We ran r2SCAN+U on MgMoO4 in P-1 (temperature: 300) and found that its c-axis lattice thermal conductivity at 300 K from the Boltzmann transport equation with r2SCAN+U is 2.18 W m⁻¹ K⁻¹.
When BaNiO3 in P6_3cm (temperature: 300) is calculated with r2SCAN+U, the c-axis lattice thermal conductivity at 300 K from the Boltzmann transport equation with r2SCAN+U is 39.52 W m⁻¹ K⁻¹.
When TiGe2O6 in P42/mnm (temperature: 300) is calculated with r2SCAN+U, the c-axis lattice thermal conductivity at 300 K from the Boltzmann transport equation with r2SCAN+U is 23.02 W m⁻¹ K⁻¹ and the increase in κL for isotopically pure versus natural material at 300 K in r2SCAN+U is 3.2 %.
When K2Ti4O9 in C2/m (temperature: 300) is calculated with r2SCAN+U, the c-axis lattice thermal conductivity at 300 K from the Boltzmann transport equation with r2SCAN+U is 2.20 W m⁻¹ K⁻¹.
When CaTiCl6 in R-3 (temperature: 300, grain: 20) is calculated with r2SCAN+U+rVV10, the c-axis lattice thermal conductivity at 300 K from the Boltzmann transport equation with r2SCAN+U is 1.82 W m⁻¹ K⁻¹.
We ran r2SCAN+U on garnet-type Li3Lu3Mo2O12 (temperature: 300) and found that its c-axis lattice thermal conductivity at 300 K from the Boltzmann transport equation with r2SCAN+U is 1.61 W m⁻¹ K⁻¹.
When V2WO8 in P2_12_12_1 (temperature: 300) is calculated with r2SCAN+U, the c-axis lattice thermal conductivity at 300 K from the Boltzmann transport equation with r2SCAN+U is 1.29 W m⁻¹ K⁻¹.
When Pt2TiO6 in P-31m (temperature: 300) is calculated with r2SCAN+U, the c-axis lattice thermal conductivity at 300 K from the Boltzmann transport equation with r2SCAN+U is 20.84 W m⁻¹ K⁻¹.
When TiGeO4 in Cmmm (temperature: 300) is calculated with r2SCAN+U, the c-axis lattice thermal conductivity at 300 K from the Boltzmann transport equation with r2SCAN+U is 32.09 W m⁻¹ K⁻¹ and the increase in κL for isotopically pure versus natural material at 300 K in r2SCAN+U is 1.8 %.
When VO(PO4) in C2 (temperature: 300) is calculated with r2SCAN+U, the c-axis lattice thermal conductivity at 300 K from the Boltzmann transport equation with r2SCAN+U is 9.17 W m⁻¹ K⁻¹.
When Ti3SnO8 in P-4m2 (temperature: 300) is calculated with r2SCAN+U, the c-axis lattice thermal conductivity at 300 K from the Boltzmann transport equation with r2SCAN+U is 5.10 W m⁻¹ K⁻¹.
We ran r2SCAN+U on MgRh2TiO6 in R3 (temperature: 300) and found that its c-axis lattice thermal conductivity at 300 K from the Boltzmann transport equation with r2SCAN+U is 22.15 W m⁻¹ K⁻¹ and its ratio of lattice thermal conductivity to linear thermal expansion coefficient at 300 K (r2SCAN+U) is 3.66 MW/m.
We ran r2SCAN+U on K3CuO2 in P4_12_12 (temperature: 300) and found that its c-axis lattice thermal conductivity at 300 K from the Boltzmann transport equation with r2SCAN+U is 0.72 W m⁻¹ K⁻¹.
When LiMgVO4 in Imma (temperature: 300) is calculated with r2SCAN+U, the c-axis lattice thermal conductivity at 300 K from the Boltzmann transport equation with r2SCAN+U is 5.53 W m⁻¹ K⁻¹.
When KTl3Cu4O4 in Cm (temperature: 300) is calculated with r2SCAN+U, the c-axis lattice thermal conductivity at 300 K from the Boltzmann transport equation with r2SCAN+U is 0.50 W m⁻¹ K⁻¹.
When delafossite CuGaO2 in R-3m (temperature: 300) is calculated with r2SCAN+U, the c-axis lattice thermal conductivity at 300 K from the Boltzmann transport equation with r2SCAN+U is 36.27 W m⁻¹ K⁻¹ and the increase in κL for isotopically pure versus natural material at 300 K in r2SCAN+U is 1.7 %.
We ran r2SCAN+U on LuCuO2 in P63/mmc (temperature: 300) and found that its c-axis lattice thermal conductivity at 300 K from the Boltzmann transport equation with r2SCAN+U is 23.96 W m⁻¹ K⁻¹.
When Na2Ti3O7 in P2_1/m (temperature: 300) is calculated with r2SCAN+U, the c-axis lattice thermal conductivity at 300 K from the Boltzmann transport equation with r2SCAN+U is 1.40 W m⁻¹ K⁻¹.
We ran r2SCAN+U on NaCuO in I4/mmm (temperature: 300) and found that its c-axis lattice thermal conductivity at 300 K from the Boltzmann transport equation with r2SCAN+U is 5.30 W m⁻¹ K⁻¹.
When PtTiO4 in Cmmm (temperature: 300) is calculated with r2SCAN+U, the c-axis lattice thermal conductivity at 300 K from the Boltzmann transport equation with r2SCAN+U is 48.27 W m⁻¹ K⁻¹.
When delafossite CuInO2 in R-3m (temperature: 300) is calculated with r2SCAN+U, the c-axis lattice thermal conductivity at 300 K from the Boltzmann transport equation with r2SCAN+U is 38.16 W m⁻¹ K⁻¹.
When CuBeCoO3 in R3m (temperature: 300) is calculated with r2SCAN+U, the c-axis lattice thermal conductivity at 300 K from the Boltzmann transport equation with r2SCAN+U is 72.26 W m⁻¹ K⁻¹.
When KCuO2 in Cmcm (temperature: 300) is calculated with r2SCAN+U, the c-axis lattice thermal conductivity at 300 K from the Boltzmann transport equation with r2SCAN+U is 13.34 W m⁻¹ K⁻¹.
When LiCuO2 in C2/m (temperature: 300) is calculated with r2SCAN+U, the c-axis lattice thermal conductivity at 300 K from the Boltzmann transport equation with r2SCAN+U is 6.34 W m⁻¹ K⁻¹.